Calculated properties

| compound | symmetry | system | method | remark | result |
|---|---|---|---|---|---|
| BSi₂Ti₆ | No. 189 | cell and coordinates from the r²SCAN meta-GGA | PBEsol + Boltzmann transport with a constant relaxation time | the same calculation in r2SCAN missed its lab check on Hall coefficients for a constant mean free path; so anisotropic that a polycrystal's value can lie far from the mean | ordinary RH (B ∥ a, B → 0, 295 K) 1.83 ×10⁻¹⁰ m³/C; RH (ordinary, B → 0, B ∥ c, T = 295 K, negative if electron-like) 7.64 ×10⁻¹⁰ m³/C; ordinary Hall effect (OHE) coefficient averaged over orientations at 295 K (weak field, negative for electrons) 3.77 ×10⁻¹⁰ m³/C |
| LaNi₂Sn₂ | No. 129 | cell and coordinates from the r²SCAN meta-GGA | r2SCAN+SOC + Boltzmann transport with a constant mean free path | the same calculation in r2SCAN missed its lab check | ordinary RH (B ∥ a, B → 0, 295 K) 1.40 ×10⁻¹⁰ m³/C; RH (ordinary, B → 0, B ∥ c, T = 295 K, negative if electron-like) -0.411 ×10⁻¹⁰ m³/C; ordinary Hall effect (OHE) coefficient averaged over orientations at 295 K (weak field, negative for electrons) 0.793 ×10⁻¹⁰ m³/C |
| Li | No. 225 | cell and coordinates from the r²SCAN meta-GGA | HSE06 + Boltzmann transport with a constant mean free path | the same calculation in r2SCAN missed its lab check | ordinary RH (295 K, B → 0) -1.25 ×10⁻¹⁰ m³/C |
| Ag₄Sc | No. 87 | - | r2SCAN + Boltzmann transport with electron-phonon scattering | this method missed its lab check on Hall coefficients for a constant mean free path | ordinary RH (B ∥ a, B → 0, 295 K) 1.76 ×10⁻¹⁰ m³/C; RH (ordinary, B → 0, B ∥ c, T = 295 K, negative if electron-like) -0.482 ×10⁻¹⁰ m³/C; ordinary Hall effect (OHE) coefficient averaged over orientations at 295 K (weak field, negative for electrons) 1.01 ×10⁻¹⁰ m³/C; phonon-limited μH at 295 K (from directional averages) 10 cm²/Vs |
| Bi₂GaLa | No. 191 | cell and coordinates from the r²SCAN meta-GGA | r2SCAN + Boltzmann transport with a constant mean free path | this method missed its lab check; without dispersion, so weakly bound layers or chains may lie too far apart; a component's sign depends on the scattering that is assumed; the bands' parts of the mean Hall coefficient nearly cancel, so unequal scattering could change even its sign; so anisotropic that a polycrystal's value can lie far from the mean | ordinary RH (B ∥ a, B → 0, 295 K) 1.99 ×10⁻¹⁰ m³/C; RH (ordinary, B → 0, B ∥ c, T = 295 K, negative if electron-like) 25.9 ×10⁻¹⁰ m³/C; ordinary Hall effect (OHE) coefficient averaged over orientations at 295 K (weak field, negative for electrons) 9.95 ×10⁻¹⁰ m³/C |
| NbNiAs | Pnma | r2SCAN structure, axes b < a < c | LAK + Boltzmann transport with a constant mean free path | the same calculation in r2SCAN missed its lab check | ordinary RH (B ∥ a, B → 0, 295 K) 27.2 ×10⁻¹⁰ m³/C; low-field Hall coefficient R0 for H ∥ b at T = 295 K 35.9 ×10⁻¹⁰ m³/C; RH (ordinary, B → 0, B ∥ c, T = 295 K, negative if electron-like) -11.4 ×10⁻¹⁰ m³/C; ordinary Hall effect (OHE) coefficient averaged over orientations at 295 K (weak field, negative for electrons) 17.3 ×10⁻¹⁰ m³/C |
| Ge₃PtSr | No. 107 | cell and coordinates from the r²SCAN meta-GGA | LAK + Boltzmann transport with a constant mean free path | the same calculation in r2SCAN missed its lab check | ordinary RH (B ∥ a, B → 0, 295 K) 0.523 ×10⁻¹⁰ m³/C; RH (ordinary, B → 0, B ∥ c, T = 295 K, negative if electron-like) 4.56 ×10⁻¹⁰ m³/C; ordinary Hall effect (OHE) coefficient averaged over orientations at 295 K (weak field, negative for electrons) 1.87 ×10⁻¹⁰ m³/C |
| Zr6PtSb2 | P-62m | r2SCAN structure | LAK + Boltzmann transport with a constant relaxation time | the same calculation in r2SCAN missed its lab check on Hall coefficients for a constant mean free path; so anisotropic that a polycrystal's value can lie far from the mean | ordinary RH (B ∥ a, B → 0, 295 K) -0.456 ×10⁻¹⁰ m³/C; RH (ordinary, B → 0, B ∥ c, T = 295 K, negative if electron-like) 22.0 ×10⁻¹⁰ m³/C; ordinary Hall effect (OHE) coefficient averaged over orientations at 295 K (weak field, negative for electrons) 7.03 ×10⁻¹⁰ m³/C |
| CaPtSn | No. 62 | at the r2SCAN equilibrium geometry, lattice constants ordered b < a < c | HSE06 + Boltzmann transport with a constant relaxation time | the same calculation in r2SCAN missed its lab check on Hall coefficients for a constant mean free path; the mean Hall coefficient's sign depends on the scattering that is assumed | ordinary RH (B ∥ a, B → 0, 295 K) 3.77 ×10⁻¹⁰ m³/C; low-field Hall coefficient R0 for H ∥ b at T = 295 K -3.14 ×10⁻¹⁰ m³/C; RH (ordinary, B → 0, B ∥ c, T = 295 K, negative if electron-like) -0.996 ×10⁻¹⁰ m³/C; ordinary Hall effect (OHE) coefficient averaged over orientations at 295 K (weak field, negative for electrons) -0.121 ×10⁻¹⁰ m³/C |
| La₂Rh₃Si₅ | No. 72 | at the r2SCAN equilibrium geometry, lattice constants ordered c < a < b | PBEsol + Boltzmann transport with a constant relaxation time | the same calculation in r2SCAN missed its lab check on Hall coefficients for a constant mean free path | ordinary RH (B ∥ a, B → 0, 295 K) -2.58 ×10⁻¹⁰ m³/C; low-field Hall coefficient R0 for H ∥ b at T = 295 K -1.75 ×10⁻¹⁰ m³/C; RH (ordinary, B → 0, B ∥ c, T = 295 K, negative if electron-like) -0.039 ×10⁻¹⁰ m³/C; ordinary Hall effect (OHE) coefficient averaged over orientations at 295 K (weak field, negative for electrons) -1.46 ×10⁻¹⁰ m³/C |
| B31 GeRh | - | at the r2SCAN equilibrium geometry, lattice constants ordered b < a < c | HSE06 + Boltzmann transport with a constant relaxation time | the same calculation in r2SCAN missed its lab check on Hall coefficients for a constant mean free path; a component's sign depends on the scattering that is assumed; so anisotropic that a polycrystal's value can lie far from the mean | ordinary RH (B ∥ a, B → 0, 295 K) 2.97 ×10⁻¹⁰ m³/C; low-field Hall coefficient R0 for H ∥ b at T = 295 K -1.20 ×10⁻¹⁰ m³/C; RH (ordinary, B → 0, B ∥ c, T = 295 K, negative if electron-like) 3.28 ×10⁻¹⁰ m³/C; ordinary Hall effect (OHE) coefficient averaged over orientations at 295 K (weak field, negative for electrons) 1.68 ×10⁻¹⁰ m³/C |
| Hf2Co | Fd-3m | r2SCAN structure | LAK + Boltzmann transport with a constant mean free path | the same calculation in r2SCAN missed its lab check | ordinary RH (295 K, B → 0) -1.81 ×10⁻¹⁰ m³/C |